When triclinic MgMn2Sb4O12 (#1) is calculated with r²SCAN+U, the electron DOS effective mass is 1.1 m_e, the effective density of states in the conduction band at 300 K is 2.7e+19 cm⁻³, the energy separation to the next conduction band of the same spin is 1.33 eV, the energy offset to the CBM of the other spin channel is 0.01 eV, the effective mass (holes) is 8.3 m_e and the m*_DOS,h is 6.9 m_e.
When triclinic C20H32CoN6O12 (#2) is calculated with r²SCAN+rVV10, the electron DOS effective mass is 4.2 m_e, the effective density of states in the conduction band at 300 K is 2.1e+20 cm⁻³, the energy separation to the next conduction band of the same spin is 0.22 eV, the energy offset to the CBM of the other spin channel is 0.01 eV, the m*_DOS,h is 10 m_e and the effective DOS Nv (T = 300 K) is 8e+20 cm⁻³.
When rhombohedral K2TlInCl6 (#146) is calculated with r²SCAN+rVV10, the electron DOS effective mass is 1.5 m_e, the effective density of states in the conduction band at 300 K is 4.8e+19 cm⁻³, the energy separation to the next conduction band is 1.83 eV, the effective mass (holes) is 1.9 m_e, the m*_DOS,h is 4.4 m_e and the effective DOS Nv (T = 300 K) is 2.3e+20 cm⁻³.
When rhombohedral CsIrS2 (#166) is calculated with r²SCAN, the electron DOS effective mass is 1.6 m_e, the effective density of states in the conduction band at 300 K is 4.9e+19 cm⁻³, the energy separation to the next conduction band is 0.88 eV, the effective mass (holes) is 0.99 m_e, the m*_DOS,h is 4.3 m_e and the effective DOS Nv (T = 300 K) is 2.3e+20 cm⁻³.
We ran r²SCAN on Yb2NpO6 (P42/mnm) and found that its electron DOS effective mass is 24 m_e, its effective density of states in the conduction band at 300 K is 3e+21 cm⁻³, its energy separation to the next conduction band of the same spin is 0.00 eV, its m*_DOS,h is 29 m_e, its effective DOS Nv (T = 300 K) is 4e+21 cm⁻³ and its E(VB) − E(VB−1) in the spin channel of the valence-band maximum is 0.00 eV.
We ran r²SCAN+rVV10 on monoclinic NaAg2TcF8 (#10) and found that its electron DOS effective mass is 5.9 m_e, its effective density of states in the conduction band at 300 K is 3.6e+20 cm⁻³, its energy separation to the next conduction band of the same spin is 1.87 eV, its effective mass (holes) is 1.4 m_e, its m*_DOS,h is 3.2 m_e and its effective DOS Nv (T = 300 K) is 1.4e+20 cm⁻³.
We ran r²SCAN on Rb2LiIrF6 (Fm-3m) and found that its electron DOS effective mass is 5.6 m_e, its effective density of states in the conduction band at 300 K is 3.3e+20 cm⁻³, its energy separation to the next conduction band is 0.31 eV, its effective mass (holes) is 8.0 m_e, its m*_DOS,h is 26 m_e and its effective DOS Nv (T = 300 K) is 3.4e+21 cm⁻³.
We ran r²SCAN on monoclinic SrLa2RhO6 (#14) and found that its electron DOS effective mass is 7.9 m_e, its effective density of states in the conduction band at 300 K is 5.6e+20 cm⁻³, its energy separation to the next conduction band of the same spin is 0.00 eV, its energy offset to the CBM of the other spin channel is 1.87 eV, its effective mass (holes) is 2.7 m_e and its m*_DOS,h is 1.6 m_e.
When orthorhombic Rb3Pt2O4 (#63) is calculated with r²SCAN, the electron DOS effective mass is 15 m_e, the effective density of states in the conduction band at 300 K is 1.5e+21 cm⁻³, the energy separation to the next conduction band of the same spin is 2.39 eV, the effective mass (holes) is 6.5 m_e, the m*_DOS,h is 6.5 m_e and the effective DOS Nv (T = 300 K) is 4.1e+20 cm⁻³.
We ran r²SCAN on elpasolite Rb2KYF6 (#225) and found that its electron DOS effective mass is 0.54 m_e, its effective density of states in the conduction band at 300 K is 9.9e+18 cm⁻³, its energy separation to the next conduction band is 2.25 eV, its effective mass (holes) is 7.8 m_e, its m*_DOS,h is 26 m_e and its effective DOS Nv (T = 300 K) is 3.3e+21 cm⁻³.
We ran r²SCAN+rVV10 on triclinic C12H15Br3 (#2) and found that its electron DOS effective mass is 2.7 m_e, its effective density of states in the conduction band at 300 K is 1.1e+20 cm⁻³, its energy separation to the next conduction band is 0.09 eV, its effective mass (holes) is 2.5 m_e, its m*_DOS,h is 3.2 m_e and its effective DOS Nv (T = 300 K) is 1.4e+20 cm⁻³.
When monoclinic PbSnV2O8 (#12) is calculated with r²SCAN, the electron DOS effective mass is 7.7 m_e, the effective density of states in the conduction band at 300 K is 5.3e+20 cm⁻³, the energy separation to the next conduction band is 0.25 eV, the effective mass (holes) is 1.8 m_e, the m*_DOS,h is 8.0 m_e and the effective DOS Nv (T = 300 K) is 5.7e+20 cm⁻³.